DFT results

Task: estimate the DFT (r2SCAN) result for GaP:C (F-43m, N_C = 7.7×10²⁰ cm⁻³, 3.12% of P sites) (periodic array of neutral dopants, at the undoped r2SCAN lattice, no spin-orbit coupling) (remark: not checked against measurements).
Answer: L-valley energy relative to the conduction band minimum in the undoped host 0.184 eV, change from undoped to doped in the band-edge-referenced energy of the L conduction valley -0.042 eV, Γ-valley energy relative to the conduction band minimum in the undoped host 0.486 eV and conduction valley shift (EΓ − Ec)_doped − (EΓ − Ec)_undoped -0.050 eV

Task: estimate the TASK on r2SCAN geometries result for GaAs (F-43m) with Pb on 1.56% of the Ga sites (3.4×10²⁰ cm⁻³) (periodic array of neutral dopants, at the undoped r2SCAN lattice, no spin-orbit coupling) (remark: not checked against measurements).
Answer: L-valley energy relative to the conduction band minimum in the undoped host 0.338 eV

Q: What does TASK on r2SCAN geometries give for Ge-substituted GaSb (F-43m, Ga-site dopant fraction 6.25%, dopant concentration 1.1×10²¹ cm⁻³) (periodic array of neutral dopants, at the undoped r2SCAN+rVV10 lattice, no spin-orbit coupling) (remark: not checked against measurements)?
A: The L-valley energy relative to the conduction band minimum in the undoped host is 0.225 eV, the change from undoped to doped in the band-edge-referenced energy of the L conduction valley is 0.154 eV, the Δ-valley energy at 0.81 Γ–X relative to the CBM (undoped) is 0.683 eV and the Δ(E_valley − Ec), doped minus undoped, for the CB valley at 0.81 of Γ→X is 0.005 eV.

Task: estimate the HSE06 on r2SCAN geometries result for SiGe:S (F-43m, N_S = 7.3×10²⁰ cm⁻³, 3.12% of Ge sites) (ordered alloy, periodic array of neutral dopants, at the undoped r2SCAN lattice, site symmetry -43m, no spin-orbit coupling) (remark: not checked against measurements; another form is close in energy, and other methods may prefer it; its carriers are neither clearly free nor bound).
Answer: L-valley energy relative to the conduction band minimum in the undoped host 0.427 eV

Q: What does DFT (r2SCAN) give for SiGe:V (F-43m, N_V = 7.3×10²⁰ cm⁻³, 3.12% of Si sites) (ordered alloy, periodic array of neutral dopants, at the undoped r2SCAN lattice, no spin-orbit coupling) (remark: not checked against measurements)?
A: The L-valley energy relative to the conduction band minimum in the undoped host is 0.421 eV and the change from undoped to doped in the band-edge-referenced energy of the L conduction valley is 0.011 eV.

Task: estimate the DFT (r2SCAN) result for AlSb:S (F-43m, N_S = 2.7×10²⁰ cm⁻³, 1.56% of Sb sites) (periodic array of neutral dopants, at the undoped r2SCAN+rVV10 lattice, no spin-orbit coupling) (remark: not checked against measurements; its carriers are neither clearly free nor bound).
Answer: L-valley energy relative to the conduction band minimum in the undoped host 0.229 eV and Γ-valley energy relative to the conduction band minimum in the undoped host 0.626 eV

Task: estimate the TASK on r2SCAN geometries result for SiGe:Se (F-43m, N_Se = 7.3×10²⁰ cm⁻³, 3.12% of Si sites) (ordered alloy, periodic array of neutral dopants, at the undoped r2SCAN lattice, site symmetry -43m, no spin-orbit coupling) (remark: not checked against measurements; its carriers are neither clearly free nor bound).
Answer: L-valley energy relative to the conduction band minimum in the undoped host 0.541 eV

Q: What does DFT (r2SCAN) give for ZnTe (F-43m) with N on 3.12% of the Te sites (5.6×10²⁰ cm⁻³) (periodic array of neutral dopants, at the undoped r2SCAN+rVV10 lattice, no spin-orbit coupling) (remark: not checked against measurements)?
A: The L-valley energy relative to the conduction band minimum in the undoped host is 0.355 eV and the change from undoped to doped in the band-edge-referenced energy of the L conduction valley is 0.472 eV.

Task: estimate the LAK on r2SCAN geometries result for GaP:Cd (F-43m, N_Cd = 3.9×10²⁰ cm⁻³, 1.56% of Ga sites) (periodic array of neutral dopants, at the undoped r2SCAN lattice, no spin-orbit coupling) (remark: not checked against measurements).
Answer: L-valley energy relative to the conduction band minimum in the undoped host 0.229 eV, change from undoped to doped in the band-edge-referenced energy of the L conduction valley -0.006 eV, Γ-valley energy relative to the conduction band minimum in the undoped host 0.660 eV and conduction valley shift (EΓ − Ec)_doped − (EΓ − Ec)_undoped -0.018 eV